Calculations on Zr5Ge3 (P63/mcm, #193) ([0001] axis strained uniaxially by +3%) with PBEsol yield a V/N of 19.7 Å³ per atom.

Calculations on ordered Ge0.375Si0.625 (P3m1, #156) with PBE0 (remark: doubtful: the step to a band edge, which was taken from another method's bands, may not hold here) yield a calculated electronic band gap of 1.43 eV.